DFT results

InGaAsSb (Pmm2), (100) surface, 6.6 Å film / DFT-LDA / E_vac − E_VBM 4.76 eV
wolframite WNiO4 / PBEsol+U (remark: not the ground state) / magnetic moment per atom 0.33 μB/atom
Cd3SSe2 (Cmc21) / r2SCAN meta-GGA / hole effective mass (harmonic mean over directions) 0.315 m₀
zinc blende GaSb (F-43m), (110) facet, d_slab = 6.5 Å / r2SCAN meta-GGA / average distance from each atom to its closest neighbor 2.650 Å / film thickness t from the outermost nuclear positions 4.854 Å / minimum distance between any two atoms 2.639 Å
C3GeSi6 (Cm), Ga at the C position (site 1 of 3), 1 out of 9 / DFT (PBE) / density of states N(E) averaged over approximately E_F ± 0.4 eV 0.149 states/eV per atom
Fe2PtPd (Pmmm), (110) surface, 4.3 Å film / DFT-LDA / magnetic moment per atom 1.66 μB/atom
Sb2SeSI2 (Pmc21) / DFT-LDA / conduction-band effective mass 0.30 m₀
ordered HgSe0.5S0.5 (P-4m2), neutral Se monovacancy, supercell size: 32 atoms, reference: pure elements / PET-MAD-S 1.6+D3(BJ) (machine-learned potential) / E_form 1.95 eV
ScAlO3 (R3c), Sn substituting for Al, 1 in 8 / mBJ / calculated maximum bandgap in the neighbourhood of the Fermi energy 3.957 eV / calculated ε(lowest unoccupied) − ε(highest occupied) 1.189 eV
Zr4CuLiS8 (I-4m2), neutral S monovacancy (next to 1 Li and 3 Zr), supercell size: 28 atoms, reference: pure elements / DFT (PBE) / E_form 3.45 eV
IrNiCuAl3 (P4mm), neutral O interstitial, 24-atom cell / r2SCAN meta-GGA / density of states N(E) averaged over approximately E_F ± 0.4 eV 0.256 states/eV per atom
Ag (Fm-3m), (110) surface, 8.6 Å film / SCC-DFTB (tight binding) / surface energy σ 1.24 J/m2 [observed: Ag (Fm-3m): mean surface energy 1.13 J/m² (solid-vapor)]